Calculated properties

crystal, space group, case, theory, remark, result
pseudomorphic Ag overlayer on Au(110), -, 3 monolayers, r²SCAN+rVV10, -, "Φ 4.20 eV; minimum interatomic distance between the first monolayer and substrate Au 2.88 Å; Bader charge q per atom, first atomic layer 0.16 e; unsigned Hirshfeld spin moment per atom in the outermost layer 0.00 μB; surface d-band center vs. E_F, top layer -4.28 eV"
adsorbed CO2 on Mo(110) with preadsorbed CO at 10.7 per nm², -, 1.12 nm² cell, RPBE//rev-vdW-DF2, the same calculation in rev-vdW-DF2 missed its lab check on clean surfaces, ΔE_ads (negative for stable adsorption) 0.05 eV
(111) surface of TiN with a full NH overlayer where the next nitrogen layer would lie, -, "Hf atom (in C6H18HfN3; bonded to 3 N, and to 3 N of the surface) of the adsorbed product of the step N-H* + Hf(NMe2)4 → N-Hf(NMe2)3* + HNMe2, coverage 1.08 per nm²", RPBE ΔSCF on r²SCAN+rVV10 geometries, "its lab check passed, but had no case like this; an idealized termination; its calibration, in a metal, may not carry over; the product may have lower forms; less sure for a transition metal in a compound", "binding energy of the Hf 4f7/2 photoemission line (zero at the Fermi level, calibrated using one measured line) 15.42 eV"
CrB-type ZrSi, -, "r2SCAN structure, axes c < a < b", LAK + Boltzmann transport with a constant mean free path, the same calculation in r2SCAN missed its lab check; a component's sign depends on the scattering that is assumed, "low-field Hall coefficient R_0 for H ∥ a at T = 295 K -12.2 ×10⁻¹⁰ m³/C; low-field ordinary Hall constant at 295 K for a field applied along the b direction (positive if hole-like) -0.029 ×10⁻¹⁰ m³/C; ordinary Hall coefficient R_0 in the low-field limit (T = 295 K, H ∥ c, negative for electrons) -18.3 ×10⁻¹⁰ m³/C; direction-averaged initial slope dρ_H/dB of the ordinary Hall resistivity at 295 K (negative if electron-like) -10.2 ×10⁻¹⁰ m³/C"
"dried amorphous SiO2, with strained, exposed Si and 1.4 free OH per nm²", -, "S atom (bonded to 2 H, and to Si of the surface) of intact adsorbed H2S, coverage 0.69 per nm²", PBEsol ΔSCF on r²SCAN+rVV10 geometries, "its lab check passed, but had no case like this; one small patch, and a learned potential made the glass; the surface is metastable, as it has a lower form", "E_B(S 2p3/2) (adsorbate-free surface E_vac = 0, calibrated to one experimental line) 171.61 eV"
ZnI + H → Zn + HI (all species adsorbed on Cu(111)), -, -, rev-vdW-DF2, this method puts whole depositions too far uphill, "energy change of the surface reaction, each species adsorbed on its own 1.41 eV"
amorphous form of In2O3, -, "In atom (bonded to 5 O; 3.54 Å from the defect) at interstitial H (charge -1; as a hydroxyl; nearest metals In at 2.6 Å, In at 2.7 Å, In at 2.7 Å, In at 3.2 Å and In at 3.2 Å)", LAK on r²SCAN geometries, "such values missed their lab check, which had only other elements; a learned potential made the glass; it may ionize in a larger cell; metals trap two of the electrons, and in HSE06 such forms are almost never as stable as charge +1; includes a lasting rearrangement of the glass", C_Q(¹¹⁵In) 302 MHz
gas-phase ion-pair formation e⁻ + SiEt(OMe) → SiEt⁺ + OCH3⁻ + e⁻, -, -, CCSD(T)//ωB97X-D3(BJ), not checked against measurements, thermochemical onset at 0 K 10.02 eV
clean Si(111)-2×2 with adatoms, -, "band of the Si-B stretch of BH2 bonded to Si (mixed with the motion of the slab's own bonds; one mode per cell) at the reacting site after the step BH3(g) → BH2* + H* (at an adatom and the nearest rest atom (bare Si and bare Si)), 1.5 nm² cell", PBEsol, not checked against measurements; the product may have lower forms, "infrared intensity I_⊥ (per cell, field perpendicular to the surface plane) 0.2 km/mol"
Ir adatom on free-standing single-layer hexagonal BN with an SW defect, -, where it lands from above, r²SCAN+rVV10, the atom heals the defect, Bader charge on the Ir atom -0.74 e; atomic moment of iridium by Hirshfeld analysis 0.93 μB; total spin moment M_tot 1 μB; shortest Ir–B distance d_min 1.94 Å
H_i in a-In-Ga-Zn-O (In:Ga:Zn = 1:1:2), -, mean over O sites bonded to 1 In + 1 Ga + 1 Zn, r2SCAN, a learned potential made the glass; not checked against measurements, ΔE vs the average O site for the +1 charge state -0.16 eV
clean (110) surface of RuAl, -, "surface Ru atom (bonded to H, 6 Al and 4 Ru, and to Si of the adsorbate; 0.1 Å above the adsorbate-free surface's top heavy atom; one of 2 alike) beside reacted SiH4 (split into SiH2 (on Ru) and 2 × H (on Ru)), coverage 1.00 per nm²", r²SCAN ΔSCF on r²SCAN+rVV10 geometries, "its lab check passed, but had no case like this; its calibration, in a metal, may not carry over; other products may be lower", "binding energy of the Ru 3d5/2 photoemission line (zero at the Fermi level, calibrated using one measured line) 278.93 eV"
GaN(0001) with adsorbed H, -, "reaction Mg(C5H5)2(g) + H* → MgC5H5* + C5H6(g) (exchange with a surface group; the molecule's C atom bonds to the surface group's H atom, and the rest of the molecule stays on the surface) at a surface Ga atom, H on three top atoms in four, 1.05 nm² cell", transition-state theory on ωB97M-V//r²SCAN+rVV10, not checked against measurements; crowded by its periodic images; other bonds change too; the products lie above the transition state, "log₁₀ of the first-order rate constant for reaction from the adsorbed state, in s⁻¹, at 700 °C 4.2; log₁₀ of the first-order rate constant for reaction from the adsorbed state, in s⁻¹, at 900 °C 5.6; log₁₀ of the first-order rate constant for reaction from the adsorbed state, in s⁻¹, at 1100 °C 6.6"
"Si0.5Ge0.5(100)-(2×1), with one H on each dimer atom", -, "reaction SiH4 → SiH3* + H* (opening one of the surface's Si-Ge bonds), 1.22 nm² cell", ωB97M-V//r²SCAN+rVV10, not checked against measurements; one random arrangement of the alloy, ΔE_r for forming the adsorbed products from the non-interacting reactants -0.31 eV
C, Fd-3m, "Au migration by the interstitial mechanism, path: the lowest for long-range travel, charge +1", r2SCAN, -, activation barrier for hopping 5.17 eV
indium–xenon neutral-atom pair in isolation, -, "lowest electronic state found, spin-unrestricted", scalar-relativistic r²SCAN, -, spin-squared expectation value ⟨S²⟩ at 1.4 Å 0.76; spin-squared expectation value ⟨S²⟩ at 1.5 Å 0.76; spin-squared expectation value ⟨S²⟩ at 1.6 Å 0.76; spin-squared expectation value ⟨S²⟩ at 1.8 Å 0.76; spin-squared expectation value ⟨S²⟩ at 2 Å 0.76; spin-squared expectation value ⟨S²⟩ at 2.2 Å 0.76
reaction BOCl2(g) + e⁻ → BCl2(g) + O⁻(g), -, -, PBE0-D3(BJ)//ωB97X-D3(BJ), not checked against measurements, thermochemical onset at 0 K 4.40 eV
gaseous IrCp2, -, name: bis(cyclopentadienyl)iridium, ωB97M-V//ωB97X-D3(BJ), -, C 2p contribution to the orbital occupied by the extra electron at the optimized anion geometry 49 %; Ir 5d contribution to the orbital occupied by the extra electron at the optimized anion geometry 43 %; r.m.s. radius of the attached electron's orbital in the geometry-optimised anion 2.1 Å
reaction Ir(Me-amd)(CO)2* → Ir(Me-amd)(CO)* + CO* on Ir(111), -, "Me-amd: N,N'-dimethylacetamidinate", rev-vdW-DF2, -, "Ir-C bond length in the transition state (breaking bond) 2.39 Å; ν_imag of the transition state (magnitude, slab frozen) 76 cm⁻¹; net Bader charge of the adsorbate at the transition state -0.23 e; ZPE correction to E_a,fwd 0.02 eV"
amorphous Al2O3 with 7.2 OH per nm², -, "surface Al atom (bonded to 5 O, and to I of the adsorbate; 2.0 Å below the adsorbate-free surface's top heavy atom) beside intact adsorbed HfI4, coverage 0.90 per nm²", HSE06 ΔSCF on r²SCAN+rVV10 geometries, "its lab check passed, but had no case like this; one small patch, and a learned potential made the glass; the surface is metastable, as it has a lower form; its calibration, in a metal, may not carry over; a bond of the surface opens", "E_B(Al 2p3/2) (adsorbate-free surface E_vac = 0, calibrated to one experimental line) 79.56 eV"
nitrogen incorporated in place of oxygen in the amorphous InGaZnO4 network, -, "at an O site originally bonded to Zn at 1.97 Å, Ga at 2.01 Å, In at 2.11 Å, In at 2.54 Å, Fermi level at the conduction band minimum, against ½N2 and ½O2", HSE06, "a learned potential made the glass; not checked against measurements, and a related check on crystals missed; one site in one model", defect formation energy E^f[X^q] for q = +1 5.79 eV; defect formation energy E^f[X^q] for q = -1 4.08 eV
product complex of the gas-phase ligand exchange Cu(iPr-amd) + SiH2Cl2 → CuCl + SiH2ClN(C(CH3)(NCH(CH3)2))(CH(CH3)2), -, "singlet; iPr-amd: N,N'-diisopropylacetamidinate", ωB97X-D3(BJ), -, Si-N internuclear distance for the bond formed in going from reactants to products 1.74 Å; silicon-nitrogen bond order from Mayer analysis for the bond that the reaction forms 1.03
"In2O3:Ga (Ia-3, 6.25% of In sites, [Ga] = 1.9×10²¹ cm⁻³)", -, "periodic array of neutral dopants, site beside 6 O, at the undoped r2SCAN lattice, site symmetry -3, no spin-orbit coupling", TASK on r²SCAN geometries, "not checked against measurements; another form is close in energy, and other methods may prefer it", "shift of the valence band maximum on doping, referenced to the host atomic cores 0.034 eV; retained spectral weight at the valence band maximum (VBM) 96 %; Ga contribution to the valence band maximum 0.6 %; ΔE_C on doping (host-core aligned) -0.017 eV; Bloch character retained by the conduction band edge 100 %; fraction of the conduction band edge state on gallium 3.5 %"
Si–O bond cleavage by HF in the low-k organosilicate cluster model Si(CH3)(OH)2-OH in aqueous solution, -, "3 further explicit waters, etchant at 1 mol/L, an alternative to the lowest path found, associative path", r²SCAN-D4/SMD//B3LYP-D4, this method missed its lab check, Δ‡G at 25 °C (greatest increase from the reactants or any preceding local minimum) 66.7 kJ/mol
La/Ta co-doped tetragonal ZrO2 (P42/nmc) with 12.5% La and 12.5% Ta on the cation sites, -, "stress-free, one quasi-random Zr24La4Ta4O64 cell", r²SCAN+rVV10, "not checked against measurements; the tetragonal cell is distorted, and is tetragonal only on average", bulk modulus (Voigt–Reuss–Hill average) 186 GPa; polycrystalline shear modulus in the Hill approximation 58 GPa
free-standing (100) slab of tetragonal (P42/nmc) ZrO2 with 8 cation layers, -, "indexed on a 3.6 × 3.6 × 5.2 Å cell, at -3% biaxial strain, bare", r²SCAN+rVV10, "not checked against measurements; the film left that phase as it relaxed, and what it became depends on the search", average bond distance in metal layer 1 counting inward from the surface (mean of top and bottom) 2.119 Å; average bond distance in metal layer 2 counting inward from the surface (mean of top and bottom) 2.126 Å; average bond distance in metal layer 3 counting inward from the surface (mean of top and bottom) 2.149 Å; average bond distance in metal layer 4 counting inward from the surface (mean of top and bottom) 2.136 Å
arsenic–tellurium neutral-atom pair in isolation, -, "lowest electronic state found, the interaction energy over the bare nuclei's repulsion", scalar-relativistic r²SCAN, not checked against measurements, screening function of the repulsive pair potential at 0.8 Å 0.0165; screening function of the repulsive pair potential at 0.9 Å 0.0114; screening function of the repulsive pair potential at 1 Å 0.00792; screening function of the repulsive pair potential at 1.1 Å 0.00561; screening function of the repulsive pair potential at 1.2 Å 0.00402; screening function of the repulsive pair potential at 1.3 Å 0.00288
rock-salt-structured MgO with Mg-site Be substitution (4 in 16 f.u.), -, "one quasi-random cell, (001) film clamped to the lattice of NbN, space group P1", PBEsol, not checked against measurements; the rock-salt cell is far from its ideal form, frequency of the lowest optical mode at Γ in the 32-atom cell without LO-TO splitting 114 cm⁻¹; frequency of the hardest optical Γ mode in the 32-atom cell with no LO-TO correction 897 cm⁻¹
"bare Ge(111), with adatoms and rest atoms (2×2)", -, -, r²SCAN ΔSCF on r²SCAN+rVV10 geometries, the real surface's full reconstruction is left out; a 3p hole stands in for the 3d one, "interior Ge 3d5/2 BE (depth ≈ 4 Å, vs. E_vac, one-point calibration to experiment) 33.83 eV"
amorphous SiO2 with one OH group per six Si atoms (Si36O75H6 model), -, "reaction Si-O + NH3 → Si-NH2 + H-O of one molecule with one Si-O bond, at one 1.61 Å bond picked as typical, with the attacked Si bonded to 4 O, and the leaving O to 2 Si at an angle of 156° to the bond, at the transition state", r²SCAN+rVV10, the glass is a bond-switching model, imaginary vibrational frequency with the remaining glass atoms frozen 417 cm⁻¹; internuclear distance r between the attacked silicon and the leaving oxygen 2.41 Å; distance from the molecule-derived N to the attacked Si site 1.80 Å; interatomic distance between the reacting molecule's N and the migrating H 1.18 Å; distance between the leaving O and the transferred H 1.30 Å
Co(0001) slab with a CO adsorbate layer, -, 0.85 nm² cell, rev-vdW-DF2, "a forced packing, past saturation", work function for an areal density of 15.3 adsorbates per nm² 7.58 eV; mean Bader charge per adsorbate at 15.3 per nm² -0.28 e
β-Si3N4, -, "antimony substituting for silicon (SbSi), charge -1, Sb relaxed off the site, like an interstitial beside a vacancy, no free-carrier scattering, 1e20 defects/cm³, averaged over directions", HSE06 (partly with r²SCAN force constants) + T-matrix and Boltzmann transport, the same calculation in r2SCAN missed its lab check on dopants that give free carriers; the defect's scattering is probably a little low; this method makes the pure crystal's conductivity far too high, κ_ph at 300 K for a 20 nm phonon-boundary scattering length 16.2 W/m·K; κ_ph at 300 K for a 100 nm phonon-boundary scattering length 27.8 W/m·K; κ_ph at 300 K for a 1000 nm phonon-boundary scattering length 41.4 W/m·K